a mean-field microkinetic model on optB88-vdW//rev-vdW-DF2 (worse than guessing on published processes) run on thermal ALD of Mo on Mo(110) using MoO₂(acac)2 followed by O₃, doses: 10 Pa for 2 s then 100 Pa for 10 s, with 5 s purges, acac: acetylacetonate (remark: this model missed its lab check; the model has no sink for the precursor's carbon, so any that stays limits growth; saturation is unsure, as dense layers rebuild the surface; no growth of Mo, with solid MoO2 favoured; that may be false, as this functional puts deposition too far uphill) finished: net Mo gain per ALD cycle at a substrate temperature of 100 °C = 0.00 atoms/nm², net Mo gain per ALD cycle at a substrate temperature of 400 °C = 0.00 atoms/nm²